PET-OMat-S (machine-learned potential) predicts that TiRu2 [Cmmm] has a lowest optical phonon at the zone centre (negative if imaginary) of 106.3 cm⁻¹.
PET-OMat-S (machine-learned potential) gives ZnHfN2 [I4_1/amd] a lowest optical phonon at the zone centre (negative if imaginary) of -80.50 cm⁻¹.